Calculated properties

At the LDA level, a 2D sheet of orthorhombic GeS (space group No. 62) (1 monolayer) shows a hole mass (harmonic mean over directions) of 0.318 m_e.

According to GLLB-SC, a 2D sheet of Hf1 S4 Zr1 (space group No. 10) (3 monolayers) has a hole mass (harmonic mean over directions) of 0.319 m_e.

At the PBEsol level, Ge1 O8 Sn1 Ti2 (space group No. 2) shows a hole mass (harmonic mean over directions) of 1.865 m_e, a shear modulus (Hill average) of 107.5 GPa, a Young's modulus (Hill average) of 277.1 GPa, a highest zone-centre vibration of the computed cell of 776.9 cm⁻¹, a Poisson's ratio (Hill average) of 0.288 and a longitudinal speed of sound in a polycrystal of 8.162 km/s.

According to PBEsol, Bi1 I1 Se1 (space group No. 62) (remark: doubtful) has a hole mass (harmonic mean over directions) of 0.842 m_e.

At the revPBE+D3(BJ) level, C1 Ge1 O6 Si1 (space group No. 3) (remark: doubtful) shows a hole mass (harmonic mean over directions) of 2.956 m_e.

According to PBEsol, Al2 Ga2 Ge1 O8 (space group No. 12) has a hole mass (harmonic mean over directions) of 2.992 m_e, a shear modulus (Hill average) of 90.60 GPa, a Young's modulus (Hill average) of 230.6 GPa, a Poisson's ratio (Hill average) of 0.273 and a longitudinal speed of sound in a polycrystal of 7.710 km/s.

At the r2SCAN+rVV10 level, a sheet of Sb2SSeTe (space group P21/m) (2 layers) shows a hole mass (harmonic mean over directions) of 0.757 m_e.

According to r2SCAN, Ge2 Mg3 N3 P3 Si1 (space group No. 157) has a hole mass (harmonic mean over directions) of 0.375 m_e.

At the PBEsol level, Cs4SnGeCl12 (space group R-3m) (remark: doubtful) shows a hole mass (harmonic mean over directions) of 2.170 m_e.

According to r2SCAN, SnGeSi2O8 (space group P1) (remark: doubtful) has a hole mass (harmonic mean over directions) of 1.984 m_e.

According to PBEsol, Cd2 Mg1 S4 Zn1 (space group No. 156) has a hole mass (harmonic mean over directions) of 0.471 m_e, a shear modulus (Hill average) of 19.37 GPa, a Young's modulus (Hill average) of 52.72 GPa, an elastic constant C11 of 88.72 GPa and an elastic constant C12 of 51.28 GPa.

According to LDA, C2 In1 V1 (space group No. 160) has a hole mass (harmonic mean over directions) of 0.743 m_e.